- Sn3TaSSe7 (space group #156), ε_biax = +0.5% in the (0001) plane: rVV10 V/N 26 Å3/atom
- HfY5N6 (space group #12): AM05 DOS within ~0.4 eV of E_F 0.123 states/eV per atom